DFT results

Ti₂VCu (space group P4₂/mmc, No. 131) was studied in r²SCAN, where its minimum optical phonon frequency ω_min at the Γ point (imaginary modes negative) equals 145.5 cm-1.
Ba₂CaZn₃O₃S₃ (space group R3, No. 146) (under biaxial strain of -1.5% in the (0001) plane) was studied in GGA-PBEsol, where its minimum optical phonon frequency ω_min at the Γ point (imaginary modes negative) equals 59.16 cm-1, its average electronic part of the relative permittivity equals 5.159, its static refractive index n(0) averaged over directions equals 2.271 and its optical anisotropy Δn (ne − no) equals -0.225.
ZrMoZn₄ (space group F4̄3m, No. 216) (under biaxial strain of -0.5% in the (111) plane) was studied in r²SCAN, where its minimum optical phonon frequency ω_min at the Γ point (imaginary modes negative) equals 104.4 cm-1.
Within HSE, Rh₂AlSi₂ (space group P3̄m1, No. 164) is found to have a minimum optical phonon frequency ω_min at the Γ point (imaginary modes negative) of 161.7 cm-1.
Within vdW-DF2, 1T-tantalum ditelluride (space group P3̄m1, No. 164) is found to have a minimum optical phonon frequency ω_min at the Γ point (imaginary modes negative) of 99.24 cm-1.
Within r²SCAN, WAu (space group Cmme, No. 67) is found to have a minimum optical phonon frequency ω_min at the Γ point (imaginary modes negative) of -38.21 cm-1.
Within MACE-MPA-0 (machine-learned potential), V₆Mo (space group R3̄, No. 148) (under biaxial strain of +3% in the (0001) plane) is found to have a minimum optical phonon frequency ω_min at the Γ point (imaginary modes negative) of 154.4 cm-1.
Within GGA-PBEsol, Al₅As₃Sb₂ (space group R3m, No. 160) (with the lattice vectors of Ga₅As₃Sb₂) is found to have a minimum optical phonon frequency ω_min at the Γ point (imaginary modes negative) of 39.11 cm-1.
RbLiHgF₆ (space group P312, No. 149) was studied in HSE (remark: doubtful: a missing or small moment may come from starting with too little spin, or none), where its minimum optical phonon frequency ω_min at the Γ point (imaginary modes negative) equals -726.6 cm-1.
Within PET-OMat-S (machine-learned potential), CsMgInBr₂Cl₄ (space group C2, No. 5) is found to have a minimum optical phonon frequency ω_min at the Γ point (imaginary modes negative) of 31.01 cm-1.
Within r²SCAN, Pd₃Se₂ (space group R32, No. 155) (pressurized to 5 GPa) is found to have a minimum optical phonon frequency ω_min at the Γ point (imaginary modes negative) of 124.2 cm-1.
CdMgSe2 (space group Pmc21) was studied in r²SCAN, where its minimum optical phonon frequency ω_min at the Γ point (imaginary modes negative) equals 36.24 cm-1.
Within PET-OMat-S (machine-learned potential), GdTeSe₂O (space group P4/nmm, No. 129) (shear strain of +2.4% between the [100] and [001] directions) is found to have a minimum optical phonon frequency ω_min at the Γ point (imaginary modes negative) of 33.23 cm-1.
Within r²SCAN, Mg4SnS4Te (space group R3m) is found to have a minimum optical phonon frequency ω_min at the Γ point (imaginary modes negative) of 56.78 cm-1.
Within GGA-PBEsol, La₂Au₃Zn (space group Pmm2, No. 25) is found to have a minimum optical phonon frequency ω_min at the Γ point (imaginary modes negative) of 53.15 cm-1.
Within PBEsol+D3(BJ), zinc-blende HgSe (space group F-43m) (-1% uniaxial strain along [111]) is found to have a minimum optical phonon frequency ω_min at the Γ point (imaginary modes negative) of 137.0 cm-1.